Simulation summary

1. Ca2RhSnO6 [P21/c], at 300 K: DFT (r2SCAN) lattice thermal conductivity (a) 7.2 W/(m K), lattice thermal conductivity (b) 7.4 W/(m K), lattice thermal conductivity (c) 6.8 W/(m K)
2. FePdSbO$_6$ [P-31c, trigonal], T/K = 300: r²SCAN+U lattice thermal conductivity 13 W/(m K), isotopically pure lattice thermal conductivity 13 W/(m K), lattice thermal conductivity in 100 nm grains 7.8 W/(m K), lattice thermal diffusivity 4.5 mm²/s, isochoric heat capacity 2.78 MJ/(m³ K), heat capacity weighted anharmonic linewidth percent of frequency 0.85
3. YAlSe3 [Pm], at 600 K: r²SCAN+rVV10 lattice thermal conductivity (a) 0.48 W/(m K), lattice thermal conductivity (b) 1.6 W/(m K), lattice thermal conductivity (c) 0.63 W/(m K)
4. La3BeAlS7 [P63], at 300 K: DFT (r2SCAN) lattice thermal conductivity (a) 1.9 W/(m K), lattice thermal conductivity (b) 1.9 W/(m K), lattice thermal conductivity (c) 3.2 W/(m K)
5. CsDyS2 [R-3m], at 300 K: r²SCAN+rVV10 lattice thermal conductivity 4.0 W/(m K), isotopically pure lattice thermal conductivity 4.1 W/(m K), lattice thermal conductivity in 100 nm grains 2.8 W/(m K), lattice thermal diffusivity 2.9 mm²/s, isochoric heat capacity 1.37 MJ/(m³ K), heat capacity weighted anharmonic linewidth percent of frequency 1.7
6. BeP2 [P21/c], at 600 K: DFT (r2SCAN) lattice thermal conductivity 33 W/(m K), isotopically pure lattice thermal conductivity 33 W/(m K), lattice thermal conductivity in 100 nm grains 13 W/(m K), lattice thermal diffusivity 14 mm²/s, isochoric heat capacity 2.34 MJ/(m³ K), heat capacity weighted anharmonic linewidth percent of frequency 0.74
7. Rb$_2$ScSi$_4$O$_{10}$F [I4/m, tetragonal], T/K = 600: DFT (r2SCAN) lattice thermal conductivity 1.4 W/(m K), isotopically pure lattice thermal conductivity 1.4 W/(m K), lattice thermal conductivity in 100 nm grains 1.3 W/(m K), lattice thermal diffusivity 0.56 mm²/s, isochoric heat capacity 2.45 MJ/(m³ K), heat capacity weighted anharmonic linewidth percent of frequency 7.9
8. scheelite-type scandium vanadate [I4$_1$/a, tetragonal], T/K = 600: DFT (r2SCAN) lattice thermal conductivity 3.3 W/(m K), isotopically pure lattice thermal conductivity 3.3 W/(m K), lattice thermal conductivity in 100 nm grains 3.1 W/(m K), lattice thermal diffusivity 0.91 mm²/s, isochoric heat capacity 3.62 MJ/(m³ K), heat capacity weighted anharmonic linewidth percent of frequency 5.3